scalar-relativistic r2SCAN run on single gas-phase pair of neutral Re and Tl atoms, lowest-energy electronic solution found finished: energy of the next electron configuration found above the lowest at 1.1 Å separation = 0.54 eV, energy of the next electron configuration found above the lowest at 1.2 Å separation = 0.19 eV, energy of the next electron configuration found above the lowest at 1.3 Å separation = 0.14 eV, energy of the next electron configuration found above the lowest at 1.4 Å separation = 0.03 eV, energy of the next electron configuration found above the lowest at 1.5 Å separation = 0.41 eV, energy of the next electron configuration found above the lowest at 1.6 Å separation = 0.01 eV
RPBE//rev-vdW-DF2 run on the reaction SiF3I* → SiF2I* + F* on Co/Si-terminated CoSi2(110) (remark: not checked against measurements) finished: reaction energy relative to isolated adsorbed species, without coadsorbate interactions = -0.60 eV
DFT-HSE06 run on wurtzite ZnO [P63mc], Bi on Zn's site, charge +2, spin 1/2, about C3v symmetry finished: net spin magnetization summed over all Bi sites = 0.14 electrons, net spin magnetization summed over all O sites = 0.82 electrons, net spin magnetization summed over all Zn sites = 0.04 electrons
ωB97X-D3(BJ) run on reactant complex of the gas-phase oxidative addition Ru(acac)2(CO) + N2H4 → Ru(acac)2(NH2)2(CO), singlet; acac: acetylacetonate finished: length of the N-N bond cleaved in the reaction = 1.43 Å, MBO(N–N), bond broken by the reaction = 1.06, Ru–N distance for the shorter bond formed in the reaction = 2.10 Å, Ru-N Mayer index, shorter of the reaction's new bonds = 0.55, Ru-N distance, longer of the reaction's new bonds = 3.00 Å, Mayer bond order of the longer Ru-N bond formed in the reaction = 0.04
r2SCAN with HSE06 band edges + a hydrogenic model with r2SCAN's band mass run on ordered inverse spinel Zn2SnO4 [P4_122, No. 91], Cu in an interstitial position, growth conditions chosen to minimise the dopant's formation energy, Cu chemical potential 0 eV referenced to the element (remark: a lower state may be missing; not checked against measurements) finished: formation energy at the VBM for charge state 0 = 2.90 eV
DD-PBE0 on HSE06 geometries run on monoclinic ZrO2 [P2_1/c, No. 14], Cd incorporated on the Zr sublattice, charge -1, spin 1/2, about C1 symmetry, nucleus: Zr with 7 O at 1.99 to 2.32 Å, 4.71 Å from the atom with the most spin (remark: this charge is never the stable one; the isotropic part is numerically unsure by about 3 MHz; the isotropic part lacks core polarization) finished: isotropic component of the ⁹¹Zr hyperfine tensor = -8.84 MHz
PBEsol on r2SCAN+rVV10 geometries run on a free-standing (111) film of 6 cation layers cut from monoclinic (P21/c) Hf0.5Zr0.5O2, Hf and Zr in alternate planes, bare, doped with 1 La for Hf and 1 interstitial H per 49 Å² cell, dopants in the second cation layer (remark: the same calculation in r2SCAN+rVV10 missed its lab check) finished: dopant segregation energy (mid-film reference, negative when segregation is favored) = -0.891 eV per La
DFT-r2SCAN run on Zn2SnO4 (P4122) with 6.25% of the Sn atoms replaced by Hf (7.7×10²⁰ cm⁻³), neutral dopants in a periodic supercell, undoped r2SCAN lattice parameters, without SOC (remark: not checked against measurements) finished: Ω_cell × rms electron–dopant matrix element M_kk′ for k and k′ 0.63 Å⁻¹ apart at 1.11 eV from the band edge = 50 eV Å³
LAK on r2SCAN geometries run on amorphous phase of In-Ga-Zn-O with 10:1:1 cation stoichiometry, In atom (bonded to 5 O; 3.11 Å from the defect) at an O vacancy with one H 2.1 Å away (charge -1; as H on metal; the missing O was bonded to 3 In and 1 Zn; the metals nearest to the vacant site are In at 1.6 Å, In at 1.8 Å, Zn at 2.4 Å, In at 2.8 Å and In at 3.5 Å) (remark: such values missed their lab check, which had only other elements; a learned potential made the glass; it may ionize in a larger cell; metals trap two of the electrons, and in HSE06 such forms are almost never as stable as charge +1) finished: quadrupole coupling constant C_Q of ¹¹⁵In = 309 MHz
r2SCAN+rVV10 run on amorphous SiOCN (hydrogen content 11 at.%, cell composition Si40O40N18C10H14), reaction Si-N + CH3OH → Si-OCH3 + H-N of one molecule with one Si-N bond, averaged over 3 representative bonds (remark: barely checked against measurements; the glass is a bond-switching model; probably about 0.2 eV too low, to judge by coupled cluster on molecules; at some sites the attacked bond doesn't fully break; at some sites a higher saddle may lie on the way) finished: TS energy (relative to the isolated molecule and bare glass) = 2.07 eV, transition-state energy above the molecule's lowest state beside the bond = 2.49 eV
HSE06 on r2SCAN geometries run on reduced-density amorphous InGaZnO4 (ρ = 5.53 g cm⁻³), In atom (neighbours O at 2.11, 2.14, 2.18 and 2.24 Å; H at 1.85 Å; nearest metal Zn at 2.82 Å; 1.85 Å from the defect) at an O vacancy holding one H (charge 0; as H on metal; the missing O was bonded to 2 In and 1 Ga; nearest metals In at 1.7 Å, In at 2.1 Å, Ga at 2.9 Å, Zn at 3.0 Å and Ga at 3.1 Å) (remark: not checked against measurements; a learned potential made the glass; it may ionize in a larger cell; this method's Ga and In couplings were 30 to 70% too small in two measured radicals; the isotropic part lacks core polarization; this form is never the stable one in HSE06) finished: A_iso(¹¹⁵In) = 22.3 MHz, principal value of A(¹¹⁵In) with the smallest magnitude = -6.7 MHz, ¹¹⁵In hyperfine coupling tensor principal component (intermediate in magnitude) = -14.6 MHz, A_max(¹¹⁵In) (hyperfine principal value of largest magnitude) = 88.3 MHz
PBEsol with a finer k-mesh on r2SCAN+rVV10 geometries run on wurtzite AlN(0001) film sandwiched between two Pt(111) electrodes under short-circuit boundary conditions, 8 cation planes thick, fcc Pt strained to fit the film, abrupt single-domain model, with 2/3 N added for each outermost cation at its top interface, polarized toward the top interface (remark: not checked against measurements; an electrode reconstructed; an electrode reconstructed in the reference capacitor; includes any change in the interface's reconstruction) finished: nitridation energy of the stoichiometric interface (relative to N2 at 0 K, uncorrected) = 0.97 eV per N added
optB86b-vdW on r2SCAN geometries run on Ru2Al3 [I4/mmm, No. 139], Pt incorporated on the Al sublattice, most favorable crystallographically distinct site (remark: not checked against measurements) finished: dissolution energy of Pt with elemental bulk Pt and Al as reference states = 1.36 eV
LC-ωPBE-D3(BJ)/SMD//B3LYP-D4 run on H3PO4-induced splitting of SnF3-OSn(OH)3 (SnO2 model cluster) at its Sn–O bond under aqueous conditions, 3 extra explicit H2O, [etchant] = 1 M, incoming ligand coordinates to the metal first (remark: this method missed its lab check; the change with temperature is unreliable; rough, as its top isn't a saddle; the metal has fewer neighbors than in many solids, so may react far more easily than its film; the metal may hold too few waters; ωB97M-V's barriers on metals are below measured ones; forms with a further bridge, which can be much lower, were left out) finished: log10 of the per-bond transition state theory rate in s⁻¹ at 80 °C in 1 M etchant = 2.2, log10 of the per-bond transition state theory rate in s⁻¹ at 160 °C in 1 M etchant = 4.0
rev-vdW-DF2 run on the reaction Al(CH3)3* → Al(CH3)2* + CH3* on Al-terminated γ-TiAl(110) precovered with 17.5 F per nm², 1.37 nm² cell (remark: this method missed its lab check on clean surfaces' barriers; the surface itself rearranges; an adsorbed state may be short-lived; the layer has a lower arrangement that the search missed; the barrier may be too high, as the path starts above the reactants' lowest state; the search may have missed a lower arrangement of the layer; may include a further rebuilding of the surface) finished: barrier height from the adsorbed reactant to the transition state = 0.60 eV
DFT-r2SCAN run on BN [F-43m, No. 216], C incorporated on the B sublattice adjacent to H in an interstitial position, charge -2, C1 but nearly Cs symmetry, local vibrational mode: the highest of 3, mainly a stretch of C-H finished: kinetic energy distribution (KED) fraction for the H atom in the defect = 0.93, kinetic energy distribution (KED) fraction for the C atom in the defect = 0.07, angular deviation from ⟨100⟩ of the motion of the hydrogen atom in the defect = 25 degrees
r2SCAN+rVV10//rev-vdW-DF2 run on CHNH2* → CHNH* + H* on Al/Ru-terminated RuAl(110) (remark: the same calculation in rev-vdW-DF2 missed its lab check; the slab's lower magnetic state isn't used) finished: barrier height from the adsorbed reactant to the transition state = 0.96 eV
r2SCAN+rVV10 with HSE06 band edges run on monoclinic As2Se3, Ba incorporated on the As sublattice, occupying 4e with 3 Se neighbours at an average 2.42 Å (remark: this method missed its lab check) finished: most positive stable charge state = 1 e, minimum stable charge state = -1 e
DFT-r2SCAN run on HF-modified α-quartz SiO2(0001) (initially bare, siloxane-bridged, 0.7 HF/nm²), recoil ejection of SiF from the surface, recoil group: whole SiF, direction: outward normal, Si-O bonds to surface: 3, depth of group's Si below highest atom: 1.52 Å, cell: 1.44 nm², temperature: 0 K (remark: not checked against measurements) finished: frozen-fragment dissociation energy for loss of neutral SiF = 15.99 eV
RPBE run on Re diffusion along the Σ9 (114)[1-10] symmetric tilt grain boundary in bcc Mo (remark: the same calculation in r2SCAN missed its lab check) finished: energy of substitutional Re above the most favourable Re configuration there = 0.00 eV, excess energy of interstitial or interstitialcy Re over the most favorable Re state there = 1.48 eV
RPBE//rev-vdW-DF2 run on reaction Ir(MeCp)(chd)* → Ir(cyclo[C(CH2)CHCHCHCH])(chd)* + H* on Ir(211) precovered with 7.7 CO per nm², 1.82 nm² cell, chd: 1,3-cyclohexadiene (remark: it binds differently on the clean surface) finished: E_TS(covered) − E_TS(clean), both relative to the gas phase = 4.63 eV
DFT-PBEsol run on β-Si3N4(0001) (NH2: 6.0 nm⁻², NH: 6.0 nm⁻²), band of the bend of NH bonded to two Si (the highest in wavenumber of 3 such; one mode per cell) at the reacting site after the step N-H* + HfI4 → N-HfI3* + HI, A_cell = 1.5 nm² (remark: not checked against measurements; the product may have lower forms) finished: absolute IR intensity A per cell (E-field perpendicular to the surface) = 0.3 km/mol
r2SCAN+rVV10 run on 4H-SiC(0001), with one H on each top Si atom, etch step (*C)3Si• + Cl2(g) → (*C)3SiCl + Cl(g) (the dangling bond taking Cl from Cl2), 0.98 nm² cell (remark: not checked against measurements; on the hexagonally stacked one of this polytype's two terraces) finished: E_des of the gaseous product = 0.27 eV
DD-PBE0 on HSE06 geometries run on Si-I, Au on a lattice site adjacent to Mn in an interstitial position, charge 0, spin 2, about Cs symmetry, nucleus: Si with 3 Si at 2.33 to 2.38 Å, 1 Au at 2.47 Å and 1 Mn at 2.73 Å, 2.73 Å from the atom with the most spin, mean of 2 alike (remark: sensitive to the k-mesh) finished: local spin population from Voronoi analysis = -0.076 electrons
LAK on r2SCAN geometries run on amorphous In-Zn mixed oxide with a molar In-to-Zn ratio of 1:2, Zn atom (bonded to 4 O at 1.90 to 2.09 Å), quenched, defect-free, sample ID 6 (remark: such values missed their lab check; a learned potential made the glass) finished: ⁶⁷Zn C_Q = 26.3 MHz
DFT-HSE06 run on ordered Hf0.5Zr0.5O2 [Pc, No. 7], Mg incorporated on the Hf sublattice adjacent to Y incorporated on the Hf sublattice, polar orthorhombic phase, Hf and Zr in alternate (001) planes, charge 0, spin 1/2, about C1 symmetry, nucleus: Zr with 7 O at 2.06 to 2.27 Å, 2.1 Å from the atom with the most spin (remark: a lower, rearranged state exists; the isotropic part lacks core polarization) finished: b(⁹¹Zr) (axial hf coupling, A∥ = a + 2b) = -0.63 MHz
LAK on r2SCAN geometries run on amorphous In-Ga-Zn oxide (In:Ga:Zn = 4:1:1), O atom (bonded to 4 In; 3.34 Å from the defect) at an O vacancy with one H 4.0 Å away (charge -1; as H on metal; the missing O was bonded to 4 In; the metals nearest to the vacant site are In at 1.7 Å, In at 1.9 Å, In at 2.0 Å, Zn at 3.7 Å and Ga at 3.8 Å) (remark: such values missed their lab check; a learned potential made the glass; metals trap two of the electrons, and in HSE06 such forms are almost never as stable as charge +1) finished: electric quadrupole coupling constant C_Q of the O-17 nucleus = 1.52 MHz
collision-limit rate theory on PW6B95-D3(BJ)//ωB97X-D3(BJ) run on gas-phase insertion ScCp2Cl + SiCl2 → Sc(SiCl3)Cp2 (remark: the same calculation in ωB97M-V missed its lab check on rates; no saddle was found, and the real rate may be far lower; may be far slower at low pressure; the bond is only partly broken in the product) finished: upper bound on log10 k_HPL at 100 °C (k in cm³/molecule/s) = -9.6, upper bound on log10 k_HPL at 200 °C (k in cm³/molecule/s) = -9.5, upper bound on log10 k_HPL at 300 °C (k in cm³/molecule/s) = -9.5, upper bound on log10 k_HPL at 400 °C (k in cm³/molecule/s) = -9.4
HSE06 (partly with r2SCAN force constants) + T-matrix and Boltzmann transport run on rock-salt MgO, Fe in an interstitial position, defect charge +3, spin moment 5 μ_B, concentration 1·10²⁰ cm⁻³, neglecting scattering by free electrons and holes (remark: the same calculation in r2SCAN missed its lab check on dopants that give free carriers; the defect's scattering is probably a little low; leaves out scattering by the defect's spin or reorientation) finished: κ_L at 200 K = 38.7 W m⁻¹ K⁻¹, κ_L at 400 K = 24.1 W m⁻¹ K⁻¹, κ_L at 600 K = 17.2 W m⁻¹ K⁻¹
PBEsol on r2SCAN geometries run on VN [P-6m2, No. 187], Re diffusion via vacancies, substituting for V, as a complex with a vacant V site (remark: not checked against measurements; activation energies built on it missed their lab check) finished: migration energy along [001] = 3.04 eV, upper bound on the barrier to 3D long-range migration, E_m = 4.50 eV, maximum saddle-point energy of the dopant-moving jumps, with the lowest dopant–vacancy pair as zero = 3.04 eV
HSE06 ΔSCF run on HfO2/SiO2 bilayer on (110) silicon, O atom (bonded to 1 H at 0.96 Å and 2 Hf at 2.00 to 2.33 Å; bonded to the added H; 2.9 Å into the amorphous HfO2 from the SiO2/HfO2 interface nearest the channel's lower face) at interstitial H (charge +1; 2.4 Å into the amorphous HfO2 from the SiO2/HfO2 interface nearest the channel's lower face) in a stack (remark: atoms' shifts narrowly missed their lab check; one small model of the interface) finished: defect-induced shift in the O 1s binding energy of the same atom = 2.51 eV
r2SCAN+rVV10 run on a shorted capacitor of polar (Pca21) ZrO2 (001) between W(110) electrodes, 8 cation planes thick, bcc W strained to fit the film, abrupt single-domain model, polarization counted from cubic fluorite, with 1/2 O removed and 1/2 N added for each outermost cation at its top interface, polarized toward the top interface (remark: not checked against measurements; includes any change in the interface's reconstruction) finished: energy change from the stoichiometric interface (relative to O2 and N2 at 0 K, uncorrected) = 1.97 eV per O replaced